MoCl4 (C2/m): theory against experiment

Formation energy
- measured: -504.2 kJ/mol, or -1.045 eV/atom (formation enthalpy, monoclinic, 298 K)
- calculated, rVV10: -1.091 eV/atom
- calculated, r2SCAN+rVV10: -1.158 eV/atom
- calculated, vdW-DF: -1.187 eV/atom